- TaWS3Se (P3m1), Nb substituting for Ta, 1 in 4: LDA (remark: doubtful) N(E) within ~0.4 eV of E_F 0.352 states/eV per atom
- CoAl (#166), (101̄0) surface, 6.2 Å thick layer: revPBE calculated E_gap 0.00 eV; vs experiment: bulk CoAl (Pm-3m): band gap 0 eV (metallic, no gap)
- rock-salt HfC (Fm-3m), neutral Hf interstitial, 32-atom cell: r2SCAN largest atomic shift in the host crystal 0.457 Å
- Al (#225), substitutional Zn atom, site fraction 1/27: r2SCAN cell length a 3.986 Å, mean dopant–neighbour distance over the 12 closest atoms 2.813 Å, relative variation of the volume per atom -0.205 %
- SnO₂ (#154), (0001) surface, 6.3 Å thick layer: LDA ionization potential 7.96 eV; vs experiment: SnO2 (P42/mnm): ionisation energy 7.9 eV (valence band maximum relative to vacuum)
- CoC₂N₂S₂ (#12), two-dimensional (2D) nanosheet, thickness 1 layer: r2SCAN+rVV10 electron affinity (EA) 4.94 eV
- Li₃PSe₄ (#121), (100) surface, 8.9 Å thick layer: RPBE+D3 calculated minimum direct band gap 1.320 eV
- CsHClF (#46), (010) surface, 6.9 Å thick layer: PBEsol specific surface energy 0.12 J/m²
- InF₃ (#167), (112̄0) surface, 5.4 Å thick layer: r2SCAN+D4 electron affinity (EA) 5.87 eV
- BaCl2 (P-62m), (10-10) surface, 20.7 Å film: PBE0@PBE electron affinity (EA) 1.50 eV
- Ti₂C (#166), (112̄0) surface, 7.7 Å thick layer: PBE N(E) within ~0.2 eV of E_F 1.048 states/eV per atom
- CaHfSi₂ (#38), (010) surface, 8.0 Å thick layer: PBEsol calculated E_gap 0.00 eV